Calculated properties

a regular Ge-Ge bond with added 2 H near the interface of GeO2 on Ge(001) (1.1 Å into the Ge from interface 1) was studied in HSE (remark: one site in one model; the passivant doesn't stay bonded at the defect; its depth differs with its charge; not checked against measurements), where its binding energy (positive if bound) relative to 2 separate atoms of interstitial H 6.3 Å into the Ge (Fermi level at the VBM of Ge) equals 2.43 eV.